{"formula": "C", "sg": "Fd-3m", "case": "interstitial N", "xc": "DD-RSH-CAM", "distance from the N atom to its nearest neighbour, C (charge +1) [Å]": 1.25, "distance from the N atom to its nearest neighbour, C (charge 0) [Å]": 1.26, "distance from the N atom to its nearest neighbour, C (charge -1) [Å]": 1.27}